formula	symmetry	system	theory	remark	effective mass of electrons [m_e]
Bi2Te2S	-	nanosheet, +1% in-plane biaxial strain	GGA-PBEsol	-	0.09
ZrSiC2	P3m1, No. 156	-	DFT-LDA	doubtful	0.48
NaGeNO	Pca21, No. 29	applied [001]–[010] shear of +4.5%	GGA-PBEsol	-	0.33
GaB5N6	P-62m, No. 189	-	revTPSS	doubtful	1.01
TiSiC2	P3m1, No. 156	biaxial ε_∥ = +3%, (0001) plane	optB88-vdW	-	0.83
HfWO5	Pmn21, No. 31	-	WC	-	0.80
SnSiGe2	I-42d	-3% biaxial strain in the (001) plane	r²SCAN	-	0.25
CsCl-type CsH	Pm-3m	+0.75% shear strain between [110] and [001]	r²SCAN	doubtful	0.39